Computed values

DFT (PBEsol) predicts that the (11-20) surface of ZrSiC2 in P3m1 (6.6 Å film) (remark: doubtful: the cells may differ in a second way, such as a distortion that only some of them made, so their differences needn't come from the stated change) has an electron affinity of 3.06 eV.
hybrid DFT (HSE06) predicts that the (010) surface of ScCu2InO4 in C2/m (8.1 Å film) has an electron affinity of 3.00 eV.